Computed values

- wurtzite ZnO (P63mc), interstitial Fe, charge +2, 4 unpaired electrons: HSE06 dNN(Fe–Zn) 2.48 Å, spring constant for stretching between iron and the closest zinc atom 5.1 eV/Å², Fe–Zn distance (2nd to 3rd nearest Zn atoms) 2.57 Å, bond-stretching force constant between iron and each of its 2nd to 3rd closest zinc atoms 4.3 eV/Å²